First-principles data

With rVV10, we obtain for VSn4Se10 in C2/m a density of states within about 0.4 eV of the Fermi level of 0.458 states/eV per atom, a spin polarisation near the Fermi level of 33.47 % and a largest spin moment on one atom of 1.237 μB.